DFT results

amorphous InGaZnO4, In atom (with a share of the trapped electrons; neighbours O at 2.12, 2.16, 2.29 and 2.34 Å; nearest metal In at 2.75 Å; 3.36 Å from the defect) at interstitial H (charge -1; as a hydroxyl; nearest metals Zn at 2.4 Å, Ga at 2.4 Å, Zn at 2.5 Å, In at 2.7 Å and In at 2.8 Å)
functional: LAK ΔSCF on r2SCAN geometries
remark: not checked against measurements; a learned potential made the glass; metals trap two of the electrons, and in HSE06 such forms are almost never as stable as charge +1; without the cell's charged background, about 0.2 eV higher per unit of positive charge
ΔEB(In 3d) with respect to the pristine-film In average: -0.44 eV